First-principles data

formula	symmetry	method	remark	mean atomic volume [Å^3/atom]
In2Al2P3As	Cm	GGA-PBEsol	-	23.4
orthorhombic Ta6WCo5	Immm	GGA-PBEsol	not the ground state	14.5
Hg2ZnTe3	Cc	Stillinger-Weber (force field)	-	31.8
TaRu3Co2Al4	Amm2	GGA-PBEsol	-	13.1